formula & system & functional & remark & Hf 4f7/2 BE (vs. E$_{vac}$ of the adsorbate-free surface, one-point calibration to experiment) [eV] \\
\hline
hydroxylated m-HfO$_{2}$($\bar{1}$11) with terminal and bridging OH coverages of 2.3 and 2.3 nm⁻² & surface Hf atom (bonded to 6 O, and to N of the adsorbate; 1.8 Å below the adsorbate-free surface's top heavy atom; one of 2 alike) beside the adsorbed product of the step O-H* + Sb(NMe2)3 → O-Sb(NMe2)2* + HNMe2, adsorption density 0.76 nm⁻² & PBEsol ΔSCF on r2SCAN+rVV10 geometries & its lab check passed, but had no case like this; its calibration, in a metal, may not carry over; the product may have lower forms; less sure, as electrons probably drifted into a level that the hole pulls down; less sure for a transition metal in a compound & 21.00 \\